Crystal & Symmetry & System & Functional & Work function [eV] \\
\hline
YPd2In & Fm-3m & (110) surface, ending in YPd2In over YPd2In & r2SCAN & 3.61 \\
Zr₅AgSn₃ (0001) & P6₃/mcm, #193 & outermost layer Zr₂Ag, subsurface Zr₃Sn₃ & r2SCAN & 3.11 \\